Within r²SCAN+rVV10, K3Ir4P4 [I4/mmm] is found to have a ρ of 6.47 g/cc, an energy of cohesion of 4.95 eV/atom and a DOS at the Fermi level of 0.348 per eV per atom.
Within r²SCAN, the (11-23) surface of Fe4AlSi3 [R3] is found to have an E$_{surf}$ of 1.97 J m-2.